DFT results

When a (110)-oriented surface of NiAu<sub>3</sub> (P4/mmm) (10.2 Å thick film) is calculated with DFT (LDA), the work function is 5.54 eV.
We ran DFT-HSE06 on a (10-10)-oriented surface of Cs<sub>2</sub>BiF<sub>6</sub> (P-3m1) (22.4 Å thick film) and found that its work function is 5.33 eV.
We ran DFT (LDA) on a (100)-oriented surface of Y<sub>5</sub>P<sub>4</sub>S (I4/m) (8.8 Å thick film) and found that its work function is 3.72 eV.
We ran DFT-HSE06 on a (101)-oriented slab of Mg<sub>5</sub>Zr<sub>4</sub> (thickness ≈ 8 Å, indexed as {103} in the underlying tetragonal cell) (remark: doubtful: this k-mesh is coarse for a metal) and found that its work function is 3.65 eV.